Simulation summary

a SiTi(010) slab (space group No. 65) (film thickness 16.7 Å) was studied in PBEsol (remark: doubtful: it includes the strain energy of another functional's geometry), where its surface formation energy equals 1.41 J/m^2.
Within PBEsol, an ordered GeS0.25Se0.25Te0.5(010) slab (space group No. 8) (film thickness 10.0 Å) is found to have a surface formation energy of 0.35 J/m^2.
The (110) surface of InN (space group F-43m) (10.6 Å film) was studied in PET-OMAD-S (machine-learned potential), where its surface formation energy equals 1.45 J/m^2.
a H-phase AlCTi2(10-10) slab (film thickness 5.3 Å) was studied in PET-MAD-S 1.6 (machine-learned potential), where its surface formation energy equals 2.71 J/m^2.
Within PET-MAD-S 1.6 (machine-learned potential), the (11-20) surface of Cd2HgS2Te (space group P3m1) (4.3 Å film) is found to have a surface formation energy of 0.22 J/m^2.
an AlN3ScY(11-20) slab (space group No. 156) (film thickness 8.0 Å) was studied in PBE (remark: doubtful: it includes the strain energy of another functional's geometry), where its surface formation energy equals 2.18 J/m^2.
an ordered TiSi0.5Ge0.5(010) slab (space group No. 12) (film thickness 5.5 Å) was studied in PBE, where its surface formation energy equals 1.63 J/m^2.
a CrB-type NiZr(010) slab (film thickness 4.9 Å) was studied in EAM (force field), where its surface formation energy equals 2.04 J/m^2.
Within PBE, an AsZn(001) slab (space group No. 61) (film thickness 11.5 Å) is found to have a surface formation energy of 0.38 J/m^2.
The (110) surface of Ge2Sb2Te5 (space group P-1) (10.1 Å film) was studied in PBEsol, where its surface formation energy equals 0.24 J/m^2.
Within PET-OMat-S (machine-learned potential), a CN3Ti4(010) slab (space group No. 12) (film thickness 6.0 Å) is found to have a surface formation energy of 2.83 J/m^2.
Within PET-OMAD-S (machine-learned potential), a Ge3SSeTe(11-20) slab (space group No. 156) (film thickness 7.9 Å) is found to have a surface formation energy of 0.26 J/m^2.